Calculated properties

We ran DFT (PBEsol) on UTi$_{2}$ in No. 227 and found that its volume is 17.8 Å³ per atom.
We ran mTASK on Ga$_{5}$Al$_{3}$Se$_{7}$S in No. 156 (remark: doubtful) and found that its mean electron mass is 0.36 electron masses.
We ran PET-OMAD-S (machine-learned potential) on Cu2B2S3Se in Pc and found that its transverse speed of sound in a polycrystal is 3.612 km/s and its elastic Debye temperature is 492.3 K.
We ran rVV10 on C$_{10}$H$_{8}$N$_{2}$S$_{2}$ in No. 14 (at 6 GPa) (remark: doubtful) and found that its mean electron mass is 0.93 electron masses.
We ran DFT (PBEsol) on Zn$_{3}$SiO in No. 74 and found that its volume is 14.6 Å³ per atom.
We ran WC on Pt$_{4}$CuAl$_{5}$ in No. 123 and found that its density of states within about 0.2 eV of the Fermi level is 0.292 states/eV per atom.
We ran DFT (PBEsol) on LiLuNiSn in No. 216 and found that its mean electron mass is 0.73 electron masses.
When double perovskite Ba2CdWO6 is calculated with r2SCAN meta-GGA, the shear modulus (Hill average) is 61.08 GPa, the Young's modulus (Hill average) is 159.2 GPa, the elastic constant C11 is 223.7 GPa, the elastic constant C12 is 90.32 GPa and the elastic constant C44 is 57.61 GPa.
When MgCoNi$_{3}$O$_{8}$ in No. 166 is calculated with DFT (PBEsol), the bulk modulus is 109 GPa.
When KIn$_{3}$I$_{4}$ in No. 65 is calculated with HSE06 hybrid DFT, the computed smallest direct gap is 2.091 eV.
When Hg$_{7}$Se$_{5}$Te$_{2}$ in No. 160 (+1.5% (0001) biaxial strain) is calculated with HSE06 hybrid DFT, the computed band gap is 0.00 eV.
We ran HSE06 hybrid DFT on Pd$_{5}$Mn$_{2}$Sb in No. 139 (remark: not the ground state; doubtful: it includes the strain energy of another functional's geometry) and found that its energy of formation is -0.60 eV per atom.
When SrVMnP$_{2}$ in No. 119 is calculated with HSE06 hybrid DFT (remark: doubtful), the density of states within about 0.2 eV of the Fermi level is 0.148 states/eV per atom, the spin polarisation near the Fermi level is -99.64 % and the largest spin moment on one atom is 3.757 μB.
When AgCd2InS4 in Cm is calculated with r2SCAN meta-GGA, the median energy of the optical transitions is 5.689 eV.
We ran r2SCAN meta-GGA on Pd$_{5}$CuAg$_{4}$ in No. 123 (keeping the Pd$_{5}$CuIn$_{4}$ lattice) and found that its mean distance to the nearest neighbour is 2.771 Å and its mean distance from the Ag site to its first shell of neighbours is 2.923 Å.
We ran rev-vdW-DF2 on Sb4S3 in R-3m and found that its energy of formation is -0.23 eV per atom.